First-principles data

When CoNi3Si8 (space group Pm-3m) (-0.75% uniaxial strain along [110]) is calculated with LDA, the density of states within about 0.4 eV of the Fermi energy is 0.169 states/eV per atom, the elastic strain energy is 0.518 meV/atom and the uniaxial stress (tension positive) is -1.708 GPa.
When Cd3AlB8 (space group P6/mmm) is calculated with r2SCAN+rVV10, the density of states within about 0.4 eV of the Fermi energy is 0.192 states/eV per atom.
When ZrWSn2Se3S5 (space group P1) is calculated with PBEsol, the density of states within about 0.4 eV of the Fermi energy is 0.397 states/eV per atom, the modulus of rigidity (Hill average) is 19.17 GPa, the Young's modulus E in the Hill approximation is 47.53 GPa, the Hill-averaged Poisson ratio is 0.240, the polycrystalline P-wave velocity is 3.266 km/s and the v_t (polycrystal) is 1.911 km/s.
We ran GAM on IrSi2 (space group Pnnm) and found that its density of states within about 0.4 eV of the Fermi energy is 0.296 states/eV per atom.
When FeNiPd7 (space group Fmm2) is calculated with PBEsol, the density of states within about 0.4 eV of the Fermi energy is 1.025 states/eV per atom, the degree of spin polarisation around E_F is -30.53 %, the modulus of rigidity (Hill average) is 74.67 GPa, the Young's modulus E in the Hill approximation is 199.6 GPa, the largest normal-mode wavenumber at the simulation cell's Brillouin-zone center is 235.0 cm-1 and the maximum local spin moment is 3.278 Bohr magnetons.
When Y3Au2In (space group P4/mmm) is calculated with SOGGA, the density of states within about 0.4 eV of the Fermi energy is 0.697 states/eV per atom.
When Zr4PdAg (space group P4/mmm) is calculated with LDA, the density of states within about 0.4 eV of the Fermi energy is 0.671 states/eV per atom.
We ran PBEsol on SnPbGe3Si3 (space group Pm) and found that its density of states within about 0.4 eV of the Fermi energy is 0.111 states/eV per atom.
We ran PBEsol on Ca8SnGeP2 (space group I4/mmm) (at 2 GPa) and found that its density of states within about 0.4 eV of the Fermi energy is 0.382 states/eV per atom.
We ran N12 on SnSi6C2Ge5 (space group R3m) and found that its density of states within about 0.4 eV of the Fermi energy is 0.077 states/eV per atom.
We ran PBEsol on NbCo2Si2 (space group I4/mmm) and found that its density of states within about 0.4 eV of the Fermi energy is 0.594 states/eV per atom and its largest normal-mode wavenumber at the simulation cell's Brillouin-zone center is 561.7 cm-1.
We ran PBEsol on BaAgGa3 (space group Fmm2) and found that its density of states within about 0.4 eV of the Fermi energy is 0.436 states/eV per atom.
When Ta3WO6 (space group R3) is calculated with r2SCAN+D3(BJ)-ATM, the density of states within about 0.4 eV of the Fermi energy is 0.520 states/eV per atom.
We ran r2SCAN on Mn2FeCoNi8 (space group Fmmm) (remark: not the ground state) and found that its density of states within about 0.4 eV of the Fermi energy is 0.815 states/eV per atom, its degree of spin polarisation around E_F is -57.18 %, its largest normal-mode wavenumber at the simulation cell's Brillouin-zone center is 353.1 cm-1, its maximum local spin moment is 3.611 Bohr magnetons and its excess enthalpy over a mechanical mixture of Pmmm MnCoNi4 and Pmmm MnFeNi4 is -4.034 meV/atom.
When Nb2Ag (space group P4/nmm) is calculated with PBEsol, the density of states within about 0.4 eV of the Fermi energy is 0.861 states/eV per atom and the largest normal-mode wavenumber at the simulation cell's Brillouin-zone center is 231.1 cm-1.
We ran HISS on NbAlW10 (space group P-1) and found that its density of states within about 0.4 eV of the Fermi energy is 0.375 states/eV per atom.
When HfTaPt4 (space group Cmmm) is calculated with LDA, the density of states within about 0.4 eV of the Fermi energy is 0.402 states/eV per atom.
When ZrMo2N3 (space group P4/mmm) is calculated with r2SCAN, the density of states within about 0.4 eV of the Fermi energy is 0.636 states/eV per atom.
When EuNi2Si2 (space group I4/mmm) is calculated with PBEsol, the density of states within about 0.4 eV of the Fermi energy is 1.699 states/eV per atom and the maximum local spin moment is 6.594 Bohr magnetons.
We ran r2SCAN on BaSrIn2O6 (space group Fm-3m) and found that its density of states within about 0.4 eV of the Fermi energy is 0.809 states/eV per atom and its largest normal-mode wavenumber at the simulation cell's Brillouin-zone center is 684.8 cm-1.
When Sr4BaZn (space group P4/mmm) is calculated with WC, the density of states within about 0.4 eV of the Fermi energy is 1.003 states/eV per atom.
We ran LDA on Ti4ZrS5Se5 (space group P3m1) and found that its density of states within about 0.4 eV of the Fermi energy is 0.363 states/eV per atom.
We ran HSE06 on ordered In1.5Al0.5P (space group Ibam) (on the lattice of Na3AlP2) and found that its density of states within about 0.4 eV of the Fermi energy is 0.322 states/eV per atom.
We ran r2SCAN+SOC on MgHfZrPd (space group P4mm) and found that its density of states within about 0.4 eV of the Fermi energy is 0.548 states/eV per atom.
We ran rMS-RPBEl on NbW4MoC6 (space group P-6m2) and found that its density of states within about 0.4 eV of the Fermi energy is 0.271 states/eV per atom.
Measurements on MnCo2Sn (L2_1, Fm-3m) find an ordered moment of 3.6 μB (for Mn). When MnCo2Sn (space group P4/mmm) is calculated with HSE06, the density of states within about 0.4 eV of the Fermi energy is 0.440 states/eV per atom, the degree of spin polarisation around E_F is -34.63 % and the maximum local spin moment is 4.062 Bohr magnetons.
When ErSc3In2N6 (space group P3m1) is calculated with HSE06, the density of states within about 0.4 eV of the Fermi energy is 0.162 states/eV per atom, the degree of spin polarisation around E_F is -98.73 % and the maximum local spin moment is 2.913 Bohr magnetons.
We ran LDA on V3Cr7W2 (space group Immm) and found that its density of states within about 0.4 eV of the Fermi energy is 0.645 states/eV per atom.
When Ni4CuAgAl6 (space group C2/m) is calculated with MS1, the density of states within about 0.4 eV of the Fermi energy is 0.304 states/eV per atom.
When GaAl5N3As3 (space group P3m1) is calculated with PBEsol+D3(BJ), the density of states within about 0.4 eV of the Fermi energy is 0.096 states/eV per atom.
We ran PBEsol on Zr4PtAu (space group P4/mmm) and found that its density of states within about 0.4 eV of the Fermi energy is 0.666 states/eV per atom and its largest normal-mode wavenumber at the simulation cell's Brillouin-zone center is 231.9 cm-1.
We ran PBEsol on Ca3Hf2ZrSb6 (space group Cm) and found that its density of states within about 0.4 eV of the Fermi energy is 0.327 states/eV per atom, its modulus of rigidity (Hill average) is 25.68 GPa, its Young's modulus E in the Hill approximation is 67.31 GPa, its largest normal-mode wavenumber at the simulation cell's Brillouin-zone center is 196.4 cm-1, its excess enthalpy over a mechanical mixture of R3m CaZrSb2 and R3m CaHfSb2 is 0.021 meV/atom and its Hill-averaged Poisson ratio is 0.311.